| Crystal | Symmetry | System | Theory | Defect formation enthalpy at mid-gap EF under the growth conditions most favourable to the defect [eV] |
|---|---|---|---|---|
| silver gold scandium oxide AgAuSc₂O₄ | Pmmn | O-site N (N_O) | the study of a defect (r2SCAN, against HSE06's band edges, with one trapped carrier's self-interaction removed) | 4.35 |
| CuMgPS₄ | I4̄ | Cu-site Ni (Ni_Cu) | the study of a defect (r2SCAN, against HSE06's band edges) | 1.10 |
| cadmium zinc beryllium telluride CdZn₂BeTe₄ | Pmc2₁ | H at an interstitial site (Hᵢ) | the study of a defect (r2SCAN+rVV10, against HSE06's band edges) | 1.68 |
| Bi₆SeO₁₂ | R3̄ | Bi-site Pb (Pb_Bi) | the study of a defect (r2SCAN, against HSE06's band edges) | 0.26 |
| strontium carbide Sr₂C₃ | C2/m | C-site N (N_C) | the study of a defect (r2SCAN+rVV10, against HSE06's band edges) | -0.07 |
| lithium palladium bromide Li₂PdBr₄ | Cmce | Br-site Se (Se_Br) | the study of a defect (r2SCAN+rVV10, against HSE06's band edges) | 1.75 |
| silver gold scandium oxide Ag₂Au₃Sc₅O₁₀ | C2/m | O-site N (N_O) | the study of a defect (r2SCAN, against HSE06's band edges, with one trapped carrier's self-interaction removed) | 4.21 |
| leiteite (ZnAs₂O₄) | - | O-site N (N_O) | the study of a defect (r2SCAN+rVV10, against HSE06's band edges) | 2.64 |
| Be2GeSiAs4 | I-4 | interstitial H | the study of a defect (r2SCAN+rVV10, against HSE06's band edges) | 2.07 |
| NaAgBeSiS₄ | I4̄ | S-site P (P_S) | the study of a defect (r2SCAN, against HSE06's band edges) | 1.66 |
| Ag₂CdSiS₄ | I4̄2m | S-site P (P_S) | the study of a defect (r2SCAN, against HSE06's band edges) | 1.24 |
| lutetium yttrium oxide LuYO₃ | R3̄ | O vacancy (V_O) | the study of a defect (r2SCAN, against HSE06's band edges) | -0.63 |